Simulation summary

formula & case & method & remark & result \\
\hline
O vacancy with 2 N in place of 2 O beside it near the interface of orthorhombic Hf0.5Zr0.5O2(100) on amorphous SiO2 & d = 0.3 Å from interface 1, in the o-Hf$_{0.5}$Zr$_{0.5}$O$_{2}$ region & HSE06 hybrid DFT & one site in one model & net spin moment, q = -2 0.00 μ_B \\
single Si atom on free-standing nanoporous graphene (one hexagon of six C atoms removed, 6 pore-edge atoms substituted by O) & at the TS for diffusion through the layer & r2SCAN+rVV10 & bonds of the sheet break open & net spin moment 2 μ_B \\
Si dangling bond (backed by three C) with N in place of the Si near the interface of SiO2 on the polar faces of 4H-SiC (model 3) & distance from interface 1 0.7 Å, within 4H-SiC, (0001) Si-face in contact with SiO$_{2}$ & HSE06 hybrid DFT & one site in one model & net spin moment, q = 0 0.00 μ_B; distance from the N atom to its nearest bonded neighbor, C, in the 0 charge state 1.555 Å; IAO atomic charge of N for the defect in charge state 0 -0.27 e \\
an N vacancy with added H near the interface of Si3N4 on the polar faces of GaN & 1.4 Å into the GaN from interface 1, the Ga face, (0001), of GaN against Si3N4 & HSE06 hybrid DFT & one site in one model; the passivant doesn't stay bonded at the defect; the defect moves or rebonds away from this site; its depth differs with its charge & net spin moment, q = 0 0.00 μ_B; distance from the H atom to its nearest bonded neighbor, N, in the 0 charge state 1.024 Å; IAO atomic charge of H for the defect in charge state 0 0.31 e \\
interstitial O near the a-SiO$_{2}$/a-InGaZnO$_{4}$ interface (model 2) & 6.3 Å into the amorphous InGaZnO4 from interface 2, bonded to 1 Ga + 1 In + 1 Zn at charge +2, bonded to 1 Ga + 1 In + 1 Zn at charge -2 & HSE06 hybrid DFT & one site in one model; the defect moves or rebonds away from this site; its depth differs with its charge & net spin moment, q = -1 1 μ_B; distance from the O atom to its nearest bonded neighbor, Ga, in the -1 charge state 1.860 Å; IAO atomic charge of O for the defect in charge state -1 -0.97 e; largest local magnetic moment by Hirshfeld analysis, on O, charge state -1 0.48 μ_B \\
an O vacancy with added H near the interface of amorphous La2O3 on amorphous SiO2 & 3.1 Å into the amorphous La2O3 from interface 1 & HSE06 hybrid DFT & one site in one model; the passivant doesn't stay bonded at the defect & net spin moment, q = +3 0.00 μ_B; distance from the H atom to its nearest bonded neighbor, O, in the +3 charge state 0.988 Å; IAO atomic charge of H for the defect in charge state +3 0.34 e \\
one H atom on suspended 1H-WS$_{2}$ monolayer with a closest-spaced top–bottom pair of S vacancies & where the atom lands & RPBE-D3(0) on r2SCAN+rVV10 geometries & - & net spin moment 1 μ_B \\
one Cl atom on suspended 1H-WSe$_{2}$ monolayer with a closest-spaced top–bottom pair of Se vacancies & at the TS for diffusion through the layer & HSE06-D3(BJ) on r2SCAN+rVV10 geometries & bonds of the sheet break open & net spin moment 1 μ_B; size of the largest atomic magnetic moment antiparallel to the main moment, integrated over its PAW sphere 0.25 μ_B; max. local moment magnitude (PAW sphere) 0.27 μ_B; calculated Γ–Γ electronic gap with 79 membrane atoms per supercell 0.64 eV \\
Al vacancy near the interface of pseudomorphic Al$_{0.25}$Ga$_{0.75}$N on GaN(0001) & 3.5 Å into the Al$_{0.25}$Ga$_{0.75}$N from interface 2, the N-face (000$\bar{1}$) of GaN against Al$_{0.25}$Ga$_{0.75}$N, site bonded to 4 N & HSE06 hybrid DFT & one site in one model; the defect moves or rebonds away from this site & net spin moment, q = +2 1 μ_B; d(N–N), shortest across the vacancy in the +2 charge state 1.41 Å; largest local magnetic moment by Hirshfeld analysis, on N, charge state +2 0.42 μ_B \\
interstitial O near the interface of Al2O3 on 4H-SiC(0001) & 0.4 Å into the amorphous Al2O3 from interface 2, the C face, (000-1), of 4H-SiC against Al2O3, bonded to 1 C + 2 Si at charge +2, bonded to 1 Al + 1 C at charge -2 & HSE06 hybrid DFT & one site in one model; involves a charge that breaks a bond of the interface's own & net spin moment, q = -2 0.00 μ_B; distance from the O atom to its nearest bonded neighbor, C, in the -2 charge state 1.452 Å; IAO atomic charge of O for the defect in charge state -2 -0.67 e \\
As dangling bond (backed by two Ga) with O in place of the As near the interface of Al2O3 on As-terminated GaAs(001) & distance from interface 1 0.7 Å, within GaAs, upper (001) face ending in As and adjoining Al$_{2}$O$_{3}$ & HSE06 hybrid DFT & one site in one model; the defect moves or rebonds away from this site; its depth differs with its charge & net spin moment, q = +2 0.00 μ_B; distance from the O atom to its nearest bonded neighbor, As, in the +2 charge state 1.784 Å; IAO atomic charge of O for the defect in charge state +2 -0.80 e \\
Se vacancy with added 2 F near the interface of amorphous Al2O3 on monolayer WSe2 & at a depth of 1.6 Å in single-layer WSe$_{2}$ from interface 1 & HSE06+D3(BJ) & one site in one model; the passivant doesn't stay bonded at the defect & net spin moment, q = -2 0.00 μ_B \\
an O vacancy with added 2 H near the interface of amorphous La2O3 on amorphous HfO2 & 0.5 Å into the amorphous HfO2 from interface 1 & HSE06 hybrid DFT & one site in one model; the passivant doesn't stay bonded at the defect; its depth differs with its charge & net spin moment, q = +4 0.00 μ_B \\
P replacing Si near the interface of Si$_{4}$O$_{5}$N$_{2}$ on Si(001) & 1.6 Å from interface 2 in a-Si$_{4}$O$_{5}$N$_{2}$, coordinated by 1 N and 3 O & HSE06 hybrid DFT & one site in one model & net spin moment, q = 0 1 μ_B; distance from the P atom to its nearest bonded neighbor, O, in the 0 charge state 1.610 Å; IAO atomic charge of P for the defect in charge state 0 1.30 e; largest local magnetic moment by Hirshfeld analysis, on Si, charge state 0 0.39 μ_B \\
interstitial O near the interface of orthorhombic Hf0.5Zr0.5O2(100) on amorphous Al2O3 & 2.4 Å into the amorphous Al2O3 from interface 1, bonded to 4 Al at charge 0, bonded to 3 Al at charge -2 & HSE06 hybrid DFT & one site in one model & net spin moment, q = 0 0.00 μ_B; distance from the O atom to its nearest bonded neighbor, Al, in the 0 charge state 1.859 Å; IAO atomic charge of O for the defect in charge state 0 -0.89 e \\
an O vacancy near the interface of amorphous Y2O3 on amorphous SiO2 & 5.6 Å into the amorphous SiO2 from interface 1, at a site bonded to 2 Si & HSE06 hybrid DFT & one site in one model & net spin moment, q = 0 0.00 μ_B; d(Si–Si), shortest across the vacancy in the 0 charge state 2.36 Å \\
V_Si near the SiO$_{2}$/Si$_{0.75}$Ge$_{0.25}$(110) interface (Si$_{0.75}$Ge$_{0.25}$ pseudomorphic to Si) & 8.7 Å deep in Si$_{0.75}$Ge$_{0.25}$ from interface 1, site coordinated by 3 Ge and 1 Si & HSE06 hybrid DFT & one site in one model & net spin moment, q = +2 0.00 μ_B; d(Ge–Ge), shortest across the vacancy in the +2 charge state 3.69 Å \\
O vacancy with 2 N in place of 2 O beside it near the interface of monoclinic HfO2(001) on amorphous SiO2 & at a depth of 0.2 Å in monoclinic HfO$_{2}$ from interface 1 & HSE06 hybrid DFT & one site in one model; the defect moves or rebonds away from this site & net spin moment, q = 0 0.00 μ_B \\
N_O-H complex near the a-HfO$_{2}$/a-In$_{3}$GaZn$_{2}$O$_{8}$ interface & d$_{int}$ = 2.6 Å (in a-In$_{3}$GaZn$_{2}$O$_{8}$, from interface #1) & HSE06 hybrid DFT & one site in one model & net spin moment, q = 0 0.00 μ_B \\
amorphous SiOₓ (x = 1.5) containing one interstitial Ir atom & for q = +3, averaged over cells with only the lowest-energy site of each counted & r2SCAN meta-GGA & the glass is a bond-switching model & net magnetic moment (spin) 0.0 μ_B \\
a Si dangling bond (backed by two Si and one O) with As in place of the Si near the interface of HfSiO4 on Si(001) & 0.6 Å into the Si from interface 2, the lower (001) face of Si against HfSiO4 & HSE06 hybrid DFT & one site in one model & net spin moment, q = 0 0.00 μ_B; distance from the As atom to its nearest bonded neighbor, O, in the 0 charge state 1.812 Å; IAO atomic charge of As for the defect in charge state 0 0.36 e \\
an O vacancy with added Cl near the interface of amorphous HfO2 on amorphous Al2O3 & 0.1 Å into the amorphous Al2O3 from interface 1 & HSE06 hybrid DFT & one site in one model & net spin moment, q = +1 0.00 μ_B; distance from the Cl atom to its nearest bonded neighbor, Hf, in the +1 charge state 2.424 Å; IAO atomic charge of Cl for the defect in charge state +1 -0.23 e \\
one NO molecule on free-standing graphene with a single-ring six-atom vacancy cluster edged by 6 C-H groups (one H per rim carbon) & at the TS for diffusion through the layer & HSE06-D3(BJ) on r2SCAN+rVV10 geometries & - & net spin moment 1 μ_B \\
O vacancy with added 2 H near the interface of amorphous Al2O3 on SnO(001) & d$_{int}$ = 2.7 Å (in SnO, from interface #1) & HSE06+D3(BJ) & one site in one model; the passivant doesn't stay bonded at the defect & net spin moment, q = +1 1 μ_B; largest local magnetic moment by Hirshfeld analysis, on Sn, charge state +1 0.40 μ_B \\
V_N–H pair near the SiO$_{2}$/Al$_{0.25}$Ga$_{0.75}$N heterointerface on the polar faces & depth 1.3 Å in Al$_{0.25}$Ga$_{0.75}$N from interface 1 between metal-polar (0001) Al$_{0.25}$Ga$_{0.75}$N and SiO$_{2}$ & HSE06 hybrid DFT & one site in one model; the passivant doesn't stay bonded at the defect; the defect moves or rebonds away from this site; its depth differs with its charge & net spin moment, q = +2 0.00 μ_B; distance from the H atom to its nearest bonded neighbor, O, in the +2 charge state 0.976 Å; IAO atomic charge of H for the defect in charge state +2 0.42 e \\
W_Zn-H complex near the a-Al$_{2}$O$_{3}$/a-InGaZn$_{4}$O$_{7}$ interface & d$_{int}$ = 0.0 Å (in a-Al$_{2}$O$_{3}$, from interface #1) & HSE06 hybrid DFT & one site in one model & net spin moment, q = +2 1 μ_B; largest local magnetic moment by Hirshfeld analysis, on W, charge state +2 0.75 μ_B \\
an As vacancy with added H near the interface of Al2O3 on cation-terminated In0.5Ga0.5As(001) & 4.9 Å into the In0.5Ga0.5As from interface 1, the upper cation-terminated (001) face of In0.5Ga0.5As against Al2O3 & HSE06 hybrid DFT & one site in one model & net spin moment, q = +1 1 μ_B; distance from the H atom to its nearest bonded neighbor, Ga, in the +1 charge state 1.593 Å; IAO atomic charge of H for the defect in charge state +1 -0.12 e; largest local magnetic moment by Hirshfeld analysis, on In, charge state +1 0.32 μ_B \\
Mg_B–V_N complex in free-standing monolayer h-BN & - & HSE06 hybrid DFT & such sites, shapes and spins missed their lab check & net spin polarization N_↑ − N_↓ in the -1 charge state 1 μ_B; Mg–N bond length to the nearest neighbor (q = -1) 1.94 Å; Bader charge of the Mg atom in charge state -1 1.41 e \\
interstitial O near the interface of amorphous ZrO2 on amorphous SiO2 & 0.8 Å into the amorphous ZrO2 from interface 1, bonded to 2 O at charge +2, bonded to 3 Zr at charge -2 & HSE06 hybrid DFT & one site in one model; its depth differs with its charge & net spin moment, q = +1 1 μ_B; shortest bond distance from the O atom, to a neighboring O, charge state +1 1.309 Å; IAO atomic charge of O for the defect in charge state +1 -0.09 e; largest local magnetic moment by Hirshfeld analysis, on O, charge state +1 0.65 μ_B \\
interstitial O near the interface of amorphous HfO2 on amorphous In2O3 & 3.0 Å into the amorphous HfO2 from interface 2, bonded to 3 Hf + 1 O at charge 0, bonded to 3 Hf at charge -2 & HSE06 hybrid DFT & one site in one model & net spin moment, q = -1 1 μ_B; distance from the O atom to its nearest bonded neighbor, Hf, in the -1 charge state 2.126 Å; IAO atomic charge of O for the defect in charge state -1 -0.65 e; largest local magnetic moment by Hirshfeld analysis, on O, charge state -1 0.50 μ_B \\
an N vacancy with added F near the interface of Al2O3 on Al0.25Ga0.75N(0001) & 4.0 Å into the Al0.25Ga0.75N from interface 1, the Ga face, (0001), of Al0.25Ga0.75N against Al2O3 & HSE06 hybrid DFT & one site in one model & net spin moment, q = 0 0.00 μ_B; distance from the F atom to its nearest bonded neighbor, Al, in the 0 charge state 1.778 Å; IAO atomic charge of F for the defect in charge state 0 -0.48 e \\
C on O's site with added H near the interface of amorphous Al2O3 on amorphous In3GaZn2O8 & 0.3 Å into the amorphous Al2O3 from interface 1 & HSE06 hybrid DFT & one site in one model & net spin moment, q = +2 1 μ_B; largest local magnetic moment by Hirshfeld analysis, on C, charge state +2 0.66 μ_B \\